Task: estimate the HSE result for N3≡Ga• + SH near the polar-face SiO2/GaN interface (Ga-face GaN(0001)/SiO2, interface no. 1, 0.6 Å on the GaN side) (remark: one site in one model; the site was built around H, so may be tight; a lower structure may be missing; the passivant also bonds to other atoms; a nearby site is lower; a lower state of another sort isn't counted; its depth differs with its charge; not checked against measurements).
Answer: SH-radical binding energy (bound if >0), q = +1 before and after binding 0.06 eV, SH-radical binding energy (bound if >0), q = 0 before and after binding 2.77 eV, ΔE_b (positive if bound) vs. free •SH, E_F = (E_VBM + E_CBM)/2 of GaN 1.45 eV and binding energy (bound if positive) w.r.t. the free SH radical, n-type limit with E_F at the CBM of GaN 2.77 eV